Simulation summary

amorphous indium gallium oxide with an atomic In:Ga ratio of 3:1, O atom (bonded to 2 In and 1 Ga; 3.08 Å from the defect) at an O vacancy holding one H (charge +1; as H on metal; the missing O was bonded to 4 In; nearest metals In at 2.0 Å, In at 2.4 Å, In at 2.5 Å, In at 2.6 Å and In at 3.2 Å) by HSE06 on r2SCAN geometries (remark: such values missed their lab check; a learned potential made the glass) → C_Q (e²qQ/h) of ¹⁷O 4.20 MHz
bare GaAs(110), band of the Hf-Cl stretch of Cl bonded to Hf (the lower in wavenumber of 2 such; 2 modes per cell) at the reacting site after the step HfCl4 → HfCl3* + Cl*, A_cell = 1.4 nm² by rev-vdW-DF2 (remark: the product may have lower forms) → bond length averaged over the stretching bonds 2.332 Å
diamond cubic silicon (Fd-3m), complex formed by iron at an interstitial site and hydrogen at an interstitial site, total magnetic moment 2 μB for q = +1 and 3 μB for q = 0, metastable configuration at q = 0 by DD-r2SCAN (remark: one vibration describes it poorly; such values missed their lab check) → Huang–Rhys factor S for relaxation in charge state +1 from the geometry of charge state 0 11, effective phonon energy at charge +1, +1/0 configuration coordinate 49 meV, effective phonon energy at charge 0, +1/0 configuration coordinate 29 meV, emission bandwidth at 0 K for hole capture by a center of charge 0 0.16 eV
reaction [Zr(OH)2(H2O)6]²⁺ ⇌ [Zr(OH)3(H2O)3]⁺ + 2 H2O + H⁺ in aqueous solution by ωB97M-V/SMD//B3LYP-D4 with no outer waters and a literature proton hydration energy (remark: this method missed its lab check; the method's mean absolute error on like measurements is 4.1 log units) → acid ionization constant (pK_a) at 25 °C -5.2, standard free energy of reaction (ΔG°_r, 25 °C) -29.8 kJ/mol